Calculated properties

OH-terminated α-Al₂O₃(0001) with a bridging-OH coverage of 15.3 per nm², reaction O-H* + SiPh(OMe)3 → O-SiPh(OMe)2* + MeOH (first ligand exchange), A = 1.37 nm² per surface cell | ωB97M-V//r2SCAN+rVV10 (remark: r2SCAN+rVV10 missed its lab check on barriers; a higher saddle may lie on the way) | activation barrier relative to the adsorbed state: 1.45 eV | ETS − E(separated reactants): 0.22 eV | barrier for the back reaction of the adsorbed products: 1.60 eV | Ea,overall incl. desorption (largest energy increase from any state to a later one): 1.45 eV
non-crystalline Si₃N₄ with 4.3 surface NH₂ and 4.3 surface NH per square nanometer, reaction N-H* + Si(nBu)(OH)3 → N-Si(nBu)(OH)2* + H2O (Si(nBu)(OH)3 = butyltrihydroxysilane), A = 1.16 nm² per cell | optB88-vdW//r2SCAN+rVV10 (remark: r2SCAN+rVV10 missed its lab check on barriers; its edge-sharing tetrahedra may be unusually reactive; one patch of a glass that a learned potential made; the slab has a lower form) | activation energy from the adsorbed state: 1.56 eV | energy of the transition state with respect to the separated reactants: 0.01 eV
Si(100)-(2×1) with each dimer carrying OH on one atom and H on the other, OH always on the same side of the row, reaction O-H* + HfCl4 → O-HfCl3* + HCl (first ligand exchange), A = 1.18 nm² per surface cell | ωB97M-V//r2SCAN+rVV10 (remark: r2SCAN+rVV10 missed its lab check on barriers) | activation barrier relative to the adsorbed state: 0.89 eV | ETS − E(separated reactants): -0.55 eV | barrier for the back reaction of the adsorbed products: 0.29 eV | Ea,overall incl. desorption (largest energy increase from any state to a later one): 0.89 eV
amorphous SiO₂ with 4.1 OH groups per square nanometer, reaction O-H* + O-SiH3* → (O)2SiH2* + H2 (later ligand exchange; following O-H* + SiH3(NiPr2) → O-SiH3* + HNiPr2; the grafted Si is bonded to one O of the surface), A = 1.45 nm² per surface cell | ωB97M-V//r2SCAN+rVV10 with a CCSD(T) cluster correction (remark: r2SCAN+rVV10 missed its lab check on barriers; one patch of a glass that a learned potential made) | E_act: 1.51 eV | barrier for the back reaction of the adsorbed products: 2.31 eV
Mo (110), bare, reaction MoOF4 → MoF4* + O* at a full inhibitor layer of aniline (bound by aniline → C6H6N* + ½ H2; 2.6 per nm²), A = 1.54 nm² per cell | r2SCAN+rVV10 (remark: not checked against measurements; an unconfirmed saddle; the adsorbed precursor is ionized, so this holds only at about one per cell) | activation energy from the adsorbed state: 1.08 eV
dimerized Si₀.₅Ge₀.₅(100)-2×1 with one H adsorbed at each end of every dimer, reaction Si-H* + ZrCl4 → Si-ZrCl3* + HCl (ligand exchange on a hydrogen-ended surface), A = 1.22 nm² per surface cell | r2SCAN+rVV10 (remark: not checked against measurements; one random arrangement of the alloy) | activation barrier relative to the adsorbed state: 1.62 eV | ETS − E(separated reactants): 1.12 eV | barrier for the back reaction of the adsorbed products: 0.19 eV | Ea,overall incl. desorption (largest energy increase from any state to a later one): 1.86 eV
clean InP(110) slab, etch step *In + *PH2 + HCl(g) → *In-Cl + PH3(g) (HCl turning PH2 into PH3; once the site has reacted with 2 HCl), surface area of 1.47 nm² per cell | ωB97M-V//r2SCAN+rVV10 (remark: not checked against measurements; a higher saddle may lie on the way; the barrier may be largely the molecule's release from another site; the reference surface relaxed to a lower form) | activation barrier relative to the adsorbed state: 0.65 eV | ETS − E_separated reactants: 0.15 eV | ETS − E_products(ads): 0.45 eV